Computed values

A Ga atom (in C2H6Ga; bonded to 2 C, and to 2 N of the surface) of the adsorbed product of the step N-H* + GaMe3 → N-GaMe2* + CH4 on TiN(111) with a complete NH monolayer at the would-be N positions (adsorbate coverage of 1.08 per nm²) was studied in r²SCAN ΔSCF on r²SCAN+rVV10 geometries (remark: its lab check passed, but had no case like this; an idealized termination; its calibration, in a metal, may not carry over; the product may have lower forms; the hole is probably overscreened in this small cell), where its Ga 2p3/2 binding energy (referenced to the Fermi level, calibrated to one measured line) equals 1117.13 eV.

Within PBEsol ΔSCF on r²SCAN+rVV10 geometries, a surface Ga atom (bonded to 5 O; 1.6 Å below the adsorbate-free surface's top heavy atom) beside the adsorbed product of the step O-H* + Si2Cl6 → O-Si(SiCl3)Cl2* + HCl (SiCl3 = trichlorosilyl) on OH-terminated β-Ga2O3(010) with 5.8 terminal and 5.8 bridging hydroxyls per nm² (adsorbate coverage of 0.73 per nm²) (remark: its lab check passed, but had no case like this; its calibration, in a metal, may not carry over; the product may have lower forms) is found to have a BE(Ga 2p3/2) relative to E_vac of the surface prior to adsorption (single-line experimental calibration) of 1122.55 eV.

Within r²SCAN ΔSCF on r²SCAN+rVV10 geometries, a Ga atom (in C4H10Ga; bonded to 2 C, and to 2 Cl of the surface) of reacted GaEt3 (split into C4H10ClGa (with Cl from the slab, on Cl) and C2H5 (on Ge)) on Si0.5Ge0.5(100)-2×1 with 1 ML of Cl (one on every dimer atom) (adsorbate coverage of 0.82 per nm²) (remark: its lab check passed, but had no case like this; one random arrangement of the alloy; its calibration, in a metal, may not carry over; other products may be lower) is found to have a BE(Ga 2p3/2) relative to E_vac of the surface prior to adsorption (single-line experimental calibration) of 1122.81 eV.

A surface Ga atom (bonded to 3 O, and to O of the adsorbate; 0.9 Å below the adsorbate-free surface's top heavy atom) beside the adsorbed product of the step O-H* + O-AlMe(OiPr)* → (O)2Al(OiPr)* + CH4 (earlier: AlMe2(OiPr) monomer binds at O-H and loses Me as CH4) on amorphous InGaZnO4 surface with OH at an areal density of 6.9 nm⁻² (adsorbate coverage of 0.86 per nm²) was studied in HSE06 ΔSCF on r²SCAN+rVV10 geometries (remark: its lab check passed, but had no case like this; one small patch, and a learned potential made the glass; the surface is metastable, as it has a lower form; its calibration, in a metal, may not carry over; the product may have lower forms), where its BE(Ga 2p3/2) relative to E_vac of the surface prior to adsorption (single-line experimental calibration) equals 1122.88 eV.